compound  space group  system  functional  remark  result  observed
Zr4NbGa3 intermetallic  I4/mmm  -  PBEsol  -  reflectance at 589 nm 61.88 %; refractive index at 589 nm 4.296; extinction coefficient at 589 nm 4.127; refractive index at 193 nm 1.189; extinction coefficient at 193 nm 2.289  -
zirconium niobium germanide ZrNbGe2  P-6m2  at 5 GPa  v2-sregTM  -  reflectance at 589 nm 44.63 %; refractive index at 589 nm 3.268; extinction coefficient at 589 nm 2.322; refractive index at 193 nm 2.133; extinction coefficient at 193 nm 2.011  -
BiP3Y4  Pm-3m  at 1 GPa  SOGGA  -  reflectance at 589 nm 37.98 %; refractive index at 589 nm 3.091; extinction coefficient at 589 nm 1.788; refractive index at 193 nm 1.702; extinction coefficient at 193 nm 2.117  -
Bi3Ga4P  P-43m  on the lattice of Ga4AsBi3  TASK  -  reflectance at 589 nm 35.64 %; refractive index at 589 nm 3.129; extinction coefficient at 589 nm 1.548; refractive index at 193 nm 1.186; extinction coefficient at 193 nm 2.222  -
LuAlO3  R3m  -  Hartree-Fock  -  reflectance at 589 nm 5.653 %; refractive index at 589 nm 1.624; extinction coefficient at 589 nm 0.000; refractive index at 193 nm 1.669; extinction coefficient at 193 nm 0.000  LuAlO3 (Pnma): refractive index = 1.94 (single crystal, at 365 nm, Ce-activated)
titanium selenide TiSe5  Cmcm  -  rev-vdW-DF2  -  reflectance at 589 nm 43.23 %; refractive index at 589 nm 2.541; extinction coefficient at 589 nm 2.316; refractive index at 193 nm 1.133; extinction coefficient at 193 nm 1.293; lowest optical phonon at the zone centre (negative if imaginary) 24.70 cm⁻¹  -
NiCuAl4  P3m1  -  r²SCAN  -  reflectance at 589 nm 73.08 %; refractive index at 589 nm 2.487; extinction coefficient at 589 nm 4.980; refractive index at 193 nm 0.644; extinction coefficient at 193 nm 2.281  -
Au2Ag2Ga intermetallic  P4/mbm  -3% uniaxial strain along [110], other dimensions held  r²SCAN  -  reflectance at 589 nm 82.35 %; refractive index at 589 nm 0.923; extinction coefficient at 589 nm 4.149; refractive index at 193 nm 1.155; extinction coefficient at 193 nm 1.424  -
SbSe3Te  P2_1/m  at 6 GPa  PBEsol+D3  -  reflectance at 589 nm 60.12 %; refractive index at 589 nm 4.497; extinction coefficient at 589 nm 3.859; refractive index at 193 nm 1.218; extinction coefficient at 193 nm 1.702  -
BiCu2H4S2Sb  Amm2  -  r²SCAN  -  reflectance at 589 nm 47.27 %; refractive index at 589 nm 4.631; extinction coefficient at 589 nm 1.850; refractive index at 193 nm 1.458; extinction coefficient at 193 nm 1.854  -
CuO8Sb2Sr2  C2/m  -  PBEsol  -  reflectance at 589 nm 14.46 %; refractive index at 589 nm 2.187; extinction coefficient at 589 nm 0.264; refractive index at 193 nm 1.857; extinction coefficient at 193 nm 0.769  -
gold copper gallium sulfide AuCu2GaS4  I-42m  -  PBEsol  -  reflectance at 589 nm 4.636 %; refractive index at 589 nm 1.481; extinction coefficient at 589 nm 0.238; refractive index at 193 nm 2.159; extinction coefficient at 193 nm 1.468  -
Lu2Mo2C3  C2/m  -1.5% biaxial strain in the (001) plane  PBEsol  -  reflectance at 589 nm 47.24 %; refractive index at 589 nm 3.389; extinction coefficient at 589 nm 2.536; refractive index at 193 nm 2.000; extinction coefficient at 193 nm 2.147  -
zirconium indium silicide Zr6InSi  P-6m2  -  r²SCAN  -  reflectance at 589 nm 55.54 %; refractive index at 589 nm 3.254; extinction coefficient at 589 nm 3.343; refractive index at 193 nm 1.512; extinction coefficient at 193 nm 2.430  -
B2 RuTi  -  +2.25% shear strain between [110] and [001]  PBEsol  -  reflectance at 589 nm 59.02 %; refractive index at 589 nm 5.071; extinction coefficient at 589 nm 3.555; refractive index at 193 nm 0.866; extinction coefficient at 193 nm 2.646  -
CaMg2Ag4 intermetallic  I4/mmm  -  PBEsol  -  reflectance at 589 nm 80.90 %; refractive index at 589 nm 0.938; extinction coefficient at 589 nm 3.986; refractive index at 193 nm 0.826; extinction coefficient at 193 nm 1.413  -
1T-PdSe2  -  +1% uniaxial strain along [1-100]  LDA  -  reflectance at 589 nm 69.78 %; refractive index at 589 nm 2.657; extinction coefficient at 589 nm 4.668; refractive index at 193 nm 1.770; extinction coefficient at 193 nm 1.097  -
Bi2O2Te  I4/mmm  -  PBEsol  -  reflectance at 589 nm 47.12 %; refractive index at 589 nm 4.948; extinction coefficient at 589 nm 1.431; refractive index at 193 nm 1.304; extinction coefficient at 193 nm 1.880  -
scandium aluminum indium silicide Sc4AlInSi4  P4/m  +2.25% shear strain between [110] and [001]  PBEsol  -  reflectance at 589 nm 52.92 %; refractive index at 589 nm 3.973; extinction coefficient at 589 nm 3.004; refractive index at 193 nm 1.433; extinction coefficient at 193 nm 2.661  -
Ba2Sc2Sn2O  I4/mmm  -  WC  -  reflectance at 589 nm 41.69 %; extinction coefficient at 589 nm 2.186; refractive index at 193 nm 0.954; extinction coefficient at 193 nm 1.554  -
MoCuAl2 intermetallic  P4/mmm  -  r²SCAN  -  reflectance at 589 nm 46.07 %; refractive index at 589 nm 3.176; extinction coefficient at 589 nm 2.473; refractive index at 193 nm 2.201; extinction coefficient at 193 nm 2.616  -
Rb2TeO2F4  I4/m  -  r²SCAN  -  reflectance at 589 nm 4.543 %; refractive index at 589 nm 1.542; extinction coefficient at 589 nm 0.000; refractive index at 193 nm 1.892  -
β-HgS  F-43m  +3.6% uniaxial strain along [110]  r²SCAN  -  reflectance at 589 nm 26.59 %; refractive index at 589 nm 2.949; extinction coefficient at 589 nm 0.689; refractive index at 193 nm 1.841; extinction coefficient at 193 nm 1.440  unstrained HgS (F-43m): refractive index = 3.37 (at 589 nm, 4-coordinate polymorph)
AuGeSb  F-43m  +3% uniaxial strain along [110], other dimensions held  PBEsol  -  reflectance at 589 nm 67.36 %; refractive index at 589 nm 2.891; extinction coefficient at 589 nm 4.504; refractive index at 193 nm 0.728; extinction coefficient at 193 nm 2.268  -
CNVZr  P4mm  on the lattice of TiZrCN  OFR2  -  reflectance at 589 nm 42.64 %; refractive index at 589 nm 2.916; extinction coefficient at 589 nm 2.236; refractive index at 193 nm 2.045; extinction coefficient at 193 nm 1.983  -
Y2Zn17  R-3m  -  PBEsol  -  reflectance at 589 nm 60.85 %; refractive index at 589 nm 4.146; extinction coefficient at 589 nm 3.985; refractive index at 193 nm 0.443; extinction coefficient at 193 nm 2.147  -
Nb2Cu intermetallic  I4/mcm  -  r²SCAN  -  reflectance at 589 nm 61.38 %; refractive index at 589 nm 2.794; extinction coefficient at 589 nm 3.813; refractive index at 193 nm 1.071; extinction coefficient at 193 nm 2.073  -
C2Si5Sn  Pmm2  +1.8% shear strain between [010] and [100]  PBEsol  -  reflectance at 589 nm 65.12 %; refractive index at 589 nm 3.422; extinction coefficient at 589 nm 4.437; refractive index at 193 nm 0.797; extinction coefficient at 193 nm 2.622  -
SrTaNO2  Pmc21  -  PBEsol  doubtful: two programs disagree under PBEsol  reflectance at 589 nm 23.57 %; extinction coefficient at 193 nm 1.193  -
Mg6Rh2Pt  P-3m1  -  MS0  -  reflectance at 589 nm 55.74 %; refractive index at 589 nm 2.234; extinction coefficient at 589 nm 3.119; refractive index at 193 nm 0.940; extinction coefficient at 193 nm 1.633  -
Ag3GeS4  Pmn2_1  +2% uniaxial strain along [001]  r²SCAN  -  reflectance at 589 nm 13.36 %; refractive index at 589 nm 2.130; extinction coefficient at 589 nm 0.191; refractive index at 193 nm 2.257; extinction coefficient at 193 nm 1.395  -
Hf6CrSn2  P-62m  +3.6% biaxial strain in the (10-10) plane  PBEsol  -  reflectance at 589 nm 51.41 %; refractive index at 589 nm 3.462; refractive index at 193 nm 1.697; extinction coefficient at 193 nm 2.345  -